First-principles data

DFT-PBEsol gives ordered Ge₀.₅Si₀.₅SSe (space group C2) a wavenumber of the lowest-lying optical phonon at the Brillouin zone centre (negative if imaginary) of 55.34 1/cm.

SevenNet-l3i5 (machine-learned potential) predicts that Sr₂Ni₂O₅ (strontium nickel oxide) (space group P4/mmm) has a wavenumber of the lowest-lying optical phonon at the Brillouin zone centre (negative if imaginary) of 93.36 1/cm.

PET-OMat-S (machine-learned potential) gives CuCo2InO4 (space group C2/m) a wavenumber of the lowest-lying optical phonon at the Brillouin zone centre (negative if imaginary) of 20.91 1/cm.

PET-OMat-S+D3(BJ) (machine-learned potential) gives ordered Hf₀.₅Zr₀.₅Se₂ (space group I4̄m2) (+1.5% uniaxial strain along [001]) a wavenumber of the lowest-lying optical phonon at the Brillouin zone centre (negative if imaginary) of 39.49 1/cm.

SevenNet-l3i5 (machine-learned potential) predicts that cubic CsO₄Cl (+3.6% biaxial strain in the (111) plane, other dimensions held) has a wavenumber of the lowest-lying optical phonon at the Brillouin zone centre (negative if imaginary) of -40.25 1/cm.

DFT-PBEsol predicts that KAg₂Cl₃ (potassium silver chloride) (space group Immm) has a wavenumber of the lowest-lying optical phonon at the Brillouin zone centre (negative if imaginary) of -65.53 1/cm, a mean clamped-ion dielectric constant of 4.110 and a directionally averaged long-wavelength refractive index of 2.027.

PET-OMat-S (machine-learned potential) predicts that CdMn2SnO6 (space group P-3m1) has a wavenumber of the lowest-lying optical phonon at the Brillouin zone centre (negative if imaginary) of 67.15 1/cm.

rigid-ion Morse (force field) gives cubic SrTiO3 (space group Pm-3m) (+0.8% biaxial strain in the (110) plane) a wavenumber of the lowest-lying optical phonon at the Brillouin zone centre (negative if imaginary) of 160.4 1/cm.

DFT-PBE predicts that WHfSi₂ (tungsten hafnium silicide) (space group P6̄m2) has a wavenumber of the lowest-lying optical phonon at the Brillouin zone centre (negative if imaginary) of 106.8 1/cm.

MACE-MPA-0 (machine-learned potential) gives Ba3ZrRu2O9 (space group P4/mmm) a wavenumber of the lowest-lying optical phonon at the Brillouin zone centre (negative if imaginary) of 73.00 1/cm.

EAM (force field) gives intermetallic Pt₂CuAl (space group I4̄m2) a wavenumber of the lowest-lying optical phonon at the Brillouin zone centre (negative if imaginary) of 117.3 1/cm.

PET-MAD-S 1.6 (machine-learned potential) predicts that RbAsTe2 (space group P4/mbm) has a wavenumber of the lowest-lying optical phonon at the Brillouin zone centre (negative if imaginary) of -121.9 1/cm.

PET-OMat-S (machine-learned potential) gives intermetallic WNi (space group P4/mmm) (-3.6% biaxial strain in the (001) plane, other dimensions held) a wavenumber of the lowest-lying optical phonon at the Brillouin zone centre (negative if imaginary) of 186.9 1/cm.

GFN1-xTB (tight binding) gives Ga5P3AsSb (space group Cm) a wavenumber of the lowest-lying optical phonon at the Brillouin zone centre (negative if imaginary) of 28.48 1/cm.

PET-MAD-S 1.6 (machine-learned potential) predicts that HfW₂N₃ (hafnium tungsten nitride) (space group P3̄m1) has a wavenumber of the lowest-lying optical phonon at the Brillouin zone centre (negative if imaginary) of -77.38 1/cm.

SevenNet-l3i5 (machine-learned potential) gives intermetallic PtIrCu₂ (space group R3m) a wavenumber of the lowest-lying optical phonon at the Brillouin zone centre (negative if imaginary) of 59.73 1/cm.